{"compound": "cubic zinc(II) sulfide", "system": "Ag_Zn-H_i complex, charge 0, C3v symmetry, atom: the defect's H, with 1 S and 1 Ag as neighbours", "method": "r2SCAN meta-GGA", "largest principal self-force constant with all other atoms frozen [eV/Å²]": 19.6, "second-largest eigenvalue of the single-atom Hessian (all other atoms frozen) [eV/Å²]": 0.94, "smallest eigenvalue of the on-site force-constant matrix with all other atoms held fixed [eV/Å²]": 0.93, "harmonic ZPE(H) − ZPE(D) [meV]": 59}
{"compound": "CuAu-I ordered InGaAs2", "space_group": "P-4m2", "system": "Be on Ga's site next to a vacancy of As, In and Ga in alternate (001) planes (the real alloy is mostly random), charge 0, Cs symmetry, atom: the defect's Be, with 3 As as neighbours", "method": "r2SCAN meta-GGA", "largest principal self-force constant with all other atoms frozen [eV/Å²]": 8.85, "second-largest eigenvalue of the single-atom Hessian (all other atoms frozen) [eV/Å²]": 8.38, "smallest eigenvalue of the on-site force-constant matrix with all other atoms held fixed [eV/Å²]": 2.73}